{"formula": "trigonal Mg₂GeO₄", "sg": "P3̄m1", "case": "-0.8% uniaxial strain along [11-20]", "xc": "DFT (r2SCAN)", "strain energy Es [meV atom⁻¹]": 0.378, "longitudinal stress in uniaxial tension (+) or compression (−) [GPa]": -1.183}
{"formula": "tetragonal Al₃As₂Sb", "sg": "I4̄m2", "case": "-1% biaxial strain in the (001) plane", "xc": "DFT (r2SCAN)", "strain energy Es [meV atom⁻¹]": 1.704, "average in-plane stress (tensile positive) [GPa]": -1.106}
{"formula": "CoB", "sg": "Pnma", "case": "-2.25% biaxial strain in the (001) plane", "xc": "CHGNet 0.3.0 (machine-learned potential)", "strain energy Es [meV atom⁻¹]": 7.123, "average in-plane stress (tensile positive) [GPa]": -6.648}
{"formula": "TiTaCo8Cu2", "sg": "R3m", "case": "-1% uniaxial strain along [0001]", "xc": "MACE-MPA-0 (machine-learned potential)", "strain energy Es [meV atom⁻¹]": 0.916, "longitudinal stress in uniaxial tension (+) or compression (−) [GPa]": -2.438}